Simulation summary

According to DFT-LDA, Cs$_{2}$Na$_{2}$Mg$_{4}$As$_{3}$P (I4mm, no. 107) has a calculated electronic band gap of 0.84 eV.

According to hybrid DFT (HSE06), Ba$_{2}$ScTiO$_{6}$ (Fm$\bar{3}$m, no. 225) (lattice fixed to that of Ba$_{2}$ScSnO$_{6}$) has a calculated electronic band gap of 0.00 eV.

At the hybrid DFT (HSE06) level, Cs$_{2}$CdSnCl$_{6}$ (Fm$\bar{3}$m, no. 225) shows a calculated electronic band gap of 2.67 eV.

According to HSEsol, InGa$_{3}$N$_{3}$As (P3m1, no. 156) has a calculated electronic band gap of 0.00 eV.

At the hybrid DFT (HSE06) level, PbGe$_{5}$C$_{2}$ (Pmm2, no. 25) shows a calculated electronic band gap of 0.00 eV.

At the hybrid DFT (HSE06) level, VCr$_{3}$B$_{2}$ (Fmm2, no. 42) (+0.8% uniaxial strain parallel to [001]) shows a calculated electronic band gap of 0.00 eV.

At the DFT (PBEsol) level, ScZn$_{3}$InO$_{6}$ (R3m, no. 160) shows a calculated electronic band gap of 1.02 eV.

According to LAK, Th2N2BrCl (P4mm) has a calculated electronic band gap of 3.12 eV.